First-principles data

Q: What does r2SCAN on r2SCAN+rVV10 geometries give for a surface Hf atom (bonded to 4 O and 2 F, and to N of the adsorbate; 1.0 Å below the adsorbate-free surface's top heavy atom) beside intact adsorbed NH3 on fluorinated monoclinic HfO2(001), with 7.6 bridging F per nm² (coverage 0.95 per nm²) (remark: one of several forms of this termination; the surface is metastable, as it has a lower form)?
A: The ground-state q_Bader(Hf) is 2.65 e and the Bader charge of Hf with the core hole (hole charge included) is 2.81 e.